First-principles data

With r2SCAN+rVV10, we obtain for Na₄AgAlTe₄ [Pbca] a heat of formation of -0.8 eV per atom. Calculations on CaPtO3 [Cmcm] with r²SCAN yield a degree of cancellation of the positive thermal expansivity contribution by negative-γ phonon modes at T = 300 K (r2SCAN meta-GGA) of 0.00 % and a r2SCAN full-QHA average linear CTE at 300 K of 7.6 ppm/°C. With r²SCAN, we obtain for a (201̄) slab of Hf₂Zr₂Os₂PdPtSb₄ [C2] (remark: may be polar) a surface energy γ of 1.7 J/m^2. With r2SCAN+rVV10, we obtain for PtAg₂H₂ [Cmcm] a bulk elastic modulus of 78 GPa. Calculations on Zn2SiO4 [I-42d] with PBEsol, Reuss's bound at 300 K yield a PBEsol Reuss bulk modulus KR at 300 K of 140.7 GPa. With HSE, we obtain for Lu₃MgAs₃Te [I4̄3m] a theoretical direct gap Eg^dir of 0.13 eV. Calculations on Sc5HfTi2N8 [C2/m] with r²SCAN yield a cell volume per atom of 11 Å³/atom. Calculations on Ni₂Ge₃O₈ [C2/m] with Boltzmann equation in r2SCAN+U yield a wave-like tunneling fraction of the lattice thermal conductivity at 300 K from the Boltzmann transport equation with r2SCAN+U of 2.00 % and a mean fractional linewidth ⟨Γ/ω⟩ at T = 300 K from the r2SCAN+U phonon Boltzmann equation of 1.40 %. Calculations on YBi [P6̄m2] with Boltzmann transport in two models of scattering (r2SCAN's bands fitted to HSE06's, with spin-orbit coupling) yield a two-signed Seebeck coefficient at 600 K of 66 μV/K. Calculations on K₃Ba₂P [R3̄m] with r²SCAN yield a mass per unit volume of 1.88 g cm⁻³, an energy above the convex hull of competing phases of 2 meV per atom, a crystal binding energy relative to isolated atoms of 2.19 eV per atom and a N(EF) of 0.58 per eV per atom. With r2SCAN+rVV10, we obtain for Cs₄SeCl₂ [Cmmm] a shear modulus G of 4 GPa and a Young's modulus of 9 GPa. With r²SCAN, we obtain for a (100) slab of NaTa₃N₅ [Cmcm] a surface energy γ of 1.2 J/m^2. Calculations on the (101) surface of Ag2PdO3 [C2/m] with r²SCAN (remark: may be polar) yield a surface energy γ of 1.0 J/m^2. With HSE, we obtain for MgNiO₃ [R3̄] a theoretical Eg of 3.1 eV. With r²SCAN, we obtain for a (102) slab of HgAl₂SiAs₄ [I4̄2m] an E_vac − E_VBM of 5.4 eV. Calculations on BiNbO₄ [C2/c] with r2SCAN with the gap of HSE06, with independent particles yield a max. principal RI (λ = 450 nm) of 2.73.